First-principles data

BEEF-vdW on rev-vdW-DF2 geometries run on bare GaN(10-10), ordered monolayer of the thiol C12H26S (R-SH → RS* + H*, R = dodecyl, H* on a surface anion), 2.43 molecules per nm², 2 per cell (remark: this kind of calculation missed its lab check; such changes were mostly too negative) finished: change in work function on coating (the step in the vacuum level, with no band bending) = -0.27 eV
rev-vdW-DF2//r2SCAN+rVV10 run on initially bare RuO2(110) after substitution of 7.7 O per nm², each by 2 Cl, 1.18 nm² slab cell (remark: a rebuilt layer, which a real surface needn't reach; its electronic state is in doubt) finished: work function = 6.86 eV, change in work function from the unmodified surface = 1.09 eV